DFT results

At the DFT-r2SCAN level, tetragonal PdNiGe [#129] shows an a-axis length of 3.611 Å and a length of lattice vector c of 6.211 Å. When it is measured, a = 3.595, c = 6.272 Å (PbFCl type, X-ray diffraction).